Calculated properties

Q: What does r2SCAN+rVV10 give for Pt<sub>4</sub>S<sub>3</sub>Te<sub>5</sub> (#156)?
A: The D(E) averaged from about 0.4 eV below to about 0.4 eV above E<sub>F</sub> is 0.333 states/eV per atom.

Task: estimate the r2SCAN+rVV10 result for substitutional Ca on the La site (15-fold site) in La<sub>2</sub>Zn<sub>5</sub>Sn (#11) (1 of 8 replaced).
Answer: D(E) averaged from about 0.4 eV below to about 0.4 eV above E<sub>F</sub> 0.435 states/eV per atom

Task: estimate the r2SCAN result for a neutral O vacancy (site 2 of 2) in SrCo4O8 (R-3m) (26-atom cell).
Answer: D(E) averaged from about 0.4 eV below to about 0.4 eV above E<sub>F</sub> 0.441 states/eV per atom, spin polarisation near the Fermi level -65.93 %, net μ<sub>spin</sub> per cell 4 Bohr magnetons and maximum spin magnetic moment on a single atom 0.628 Bohr magnetons

Q: What does MGGAC give for SrVO<sub>3</sub> (#11)?
A: The maximum spin magnetic moment on a single atom is 1.013 Bohr magnetons.

Task: estimate the r2SCAN result for substitutional Pd on the Cu site in Au<sub>5</sub>Cu<sub>2</sub>InSn<sub>8</sub> (#2) (1 of 4 replaced).
Answer: D(E) averaged from about 0.4 eV below to about 0.4 eV above E<sub>F</sub> 0.364 states/eV per atom

Q: What does r2SCAN give for the (11-20) Sr<sub>2</sub>NiCu<sub>3</sub>Si<sub>2</sub> surface (#156) (8.1 Å thin film)?
A: The mean NN distance is 2.486 Å, the z<sub>max</sub> − z<sub>min</sub> of the slab's atomic positions is 7.075 Å and the closest atom–atom distance is 2.216 Å.

Q: What does HSE06 give for the (100) KNaMoO<sub>2</sub>F<sub>4</sub> surface (#129) (12.0 Å thin film) (remark: doubtful: the cells may differ in a second way, such as a distortion that only some of them made, so their differences needn't come from the stated change)?
A: The theoretical band gap E<sub>g</sub> is 4.62 eV.

Q: What does BEEF-vdW give for a neutral vacant La site in Cs<sub>2</sub>LaLuS<sub>4</sub> (#164) (32-atom host supercell, chemical potentials taken from the elemental phases) (remark: doubtful: it includes the strain energy of another functional's geometry)?
A: The energy of formation is 9.65 eV.